Crystal & Symmetry & Theory & Result \\
\hline
Ta$_5$V$_5$Ga$_6$ & #6 & r²SCAN & d(log moment)/d(log volume) 9.66; B 176 GPa \\
NbVS$_4$ & #6 & r2SCAN+rVV10 & elastic stiffness C11 179 GPa; elastic stiffness C12 55.6 GPa; elastic stiffness C13 9.3 GPa; elastic stiffness C22 184 GPa; elastic stiffness C23 7.7 GPa; elastic stiffness C33 45.2 GPa \\
K$_2$PdH$_6$ & #225 & r²SCAN & E above hull 0.0 meV per atom; cohesion energy 2.50 eV per atom; calculated density 2.35 g/cm3 \\
AcNiRuO$_6$ & #149 & r2SCAN+U & electric field gradient V$_{zz}$ at Ni 0.117 ×10²¹ V/m²; EFG asymmetry parameter η at the Ni site 0.00; absolute value of eQV_zz/h at the nickel nucleus 0.460 MHz; highest-frequency Ni NQR line 0.230 MHz; electric field gradient V$_{zz}$ at Ac -36.0 ×10²¹ V/m²; EFG asymmetry parameter η at the Ac site 0.00 \\